Computed values

crystal; space group; system; theory; remark; isotropic hyperfine constant a(²⁹Si) [MHz]; silicon-29 dipolar hyperfine coupling constant (A∥ − A_iso)/2 [MHz]
diamond cubic elemental silicon; Fd-3m, #227; complex formed by As at a substitutional site and the F interstitial, charge +1, spin 1/2, about Cs symmetry, nucleus: Si with 4 Si at 2.35 to 2.36 Å, 4.4 Å from the atom with the most spin; PBEsol on HSE06 geometries; "this charge is never the stable one; probably depends on the cell's size; the isotropic part lacks core polarization"; -28.6; -0.10